Calculated properties

According to LDA, TaSe5 in Cmcm has an average DOS within approximately ±0.4 eV of the Fermi level of 0.360 states/eV per atom. At the SG4 level, Zr₂SnC MAX phase shows a mean atomic volume of 17.6 Å^3/atom.